Simulation summary

beta-Si3N4 (P63/m), P on Si's site next to interstitial H, charge -1, spin 1/2, about C1 symmetry, nucleus: N with 2 Si at 1.74 Å and 1 P at 1.76 Å, 1.76 Å from the atom with the most spin | PBEsol on HSE06 geometries (remark: this charge is never the stable one) | ¹⁴N isotropic hyperfine coupling constant -0.39 MHz | ¹⁴N anisotropic hyperfine constant b (A∥ = a + 2b) 2.54 MHz | ¹⁴N nuclear quadrupole coupling constant -2.61 MHz | N↑ − N↓ in the atom's Voronoi cell 0.058 electrons
GaN, N<sub>i</sub> defect, charge +1, spin 1, about Cs symmetry, nucleus: N with 1 N at 1.26 Å and 2 Ga at 1.96 Å, part of the defect and with the most spin, mean of 2 alike | HSE06 hybrid DFT | ¹⁴N isotropic hyperfine coupling constant 12.1 MHz | ¹⁴N anisotropic hyperfine constant b (A∥ = a + 2b) 12.8 MHz | ¹⁴N nuclear quadrupole coupling constant 0.60 MHz | EFG asymmetry parameter η 0.46 | N↑ − N↓ in the atom's Voronoi cell 0.807 electrons | N<sub>s</sub>↑ − N<sub>s</sub>↓ in the atom's PAW sphere 0.018 electrons